Calculated properties

When MgZnTe2 [P-4m2] is calculated with SCAN (remark: doubtful: it includes the strain energy of another functional's geometry), the energy of mixing from ZnTe and MgTe in the F-43m structure is 20.98 meV/atom.